Task: estimate the DFT (r2SCAN) result for Sc2Pd3Pt3 (Pmmm, no. 47).
Answer: formation energy -1.00 eV/atom

Q: What does DFT (r2SCAN) give for Pu3Zn22 (I41/amd, no. 141)?
A: The formation energy is -0.23 eV/atom.

Q: What does r²SCAN+rVV10 give for TlBiSeCl2 (Cmcm, no. 63)?
A: The formation energy is -0.91 eV/atom.

Task: estimate the r²SCAN+rVV10 result for C10H11Cl5N2Re (P21/m).
Answer: formation energy -0.28 eV/atom

Task: estimate the r²SCAN+U result for In2CrF8 (C2/m, no. 12).
Answer: formation energy -2.76 eV/atom

Q: What does DFT (r2SCAN) give for Ta2CoRu5B2 (P4/mbm)?
A: The formation energy is -0.44 eV/atom.

Q: What does DFT (r2SCAN) give for RbTlCO3 (C2/m)?
A: The formation energy is -1.55 eV/atom.

Q: What does DFT (r2SCAN) give for Sc3Ni2Zn3 (P-62m, no. 189)?
A: The formation energy is -0.42 eV/atom.

Q: What does DFT (r2SCAN) give for Pt7Bi (Fm-3m)?
A: The formation energy is 0.00 eV/atom.

Q: What does DFT (r2SCAN) give for CaMgAg (Cmcm, no. 63)?
A: The formation energy is -0.25 eV/atom.

Q: What does DFT (r2SCAN) give for La4Cd2TlIn (R-3m)?
A: The formation energy is -0.50 eV/atom.

Task: estimate the DFT (r2SCAN) result for ZnGa4Al4 (I4/mmm, no. 139).
Answer: formation energy 0.10 eV/atom

Task: estimate the DFT (r2SCAN) result for IrCu5Ga2 (Pbam, no. 55).
Answer: formation energy -0.15 eV/atom

Task: estimate the DFT (r2SCAN) result for Mn3Cu4Ge2 (P-62m).
Answer: formation energy -0.06 eV/atom

Q: What does DFT (r2SCAN) give for BaSrCuGeSi2 (Fmmm)?
A: The formation energy is -0.55 eV/atom.

Task: estimate the DFT (r2SCAN) result for Hf2MnPd9 (P4/mmm).
Answer: formation energy -0.73 eV/atom

Task: estimate the DFT (r2SCAN) result for DyIr2B2 (Fddd, no. 70).
Answer: formation energy -0.85 eV/atom

Task: estimate the DFT (r2SCAN) result for YScFe4 (F-43m, no. 216).
Answer: formation energy -0.04 eV/atom

Q: What does DFT (r2SCAN) give for Ca5La (P4/mmm)?
A: The formation energy is 0.03 eV/atom.

Task: estimate the DFT (r2SCAN) result for FrInSn (P4/nmm).
Answer: formation energy -0.28 eV/atom

Q: What does DFT (r2SCAN) give for ScPtGa2 (Cmcm, no. 63)?
A: The formation energy is -0.95 eV/atom.

Task: estimate the r²SCAN+U+rVV10 result for RbMnPuBr6 (P-31c, no. 163).
Answer: formation energy -1.70 eV/atom

Q: What does r²SCAN+rVV10 give for BaNp2S4 (Cmcm)?
A: The formation energy is -2.20 eV/atom.

Q: What does r²SCAN+rVV10 give for Cs2RbBiCl6 (P21/c)?
A: The formation energy is -1.95 eV/atom.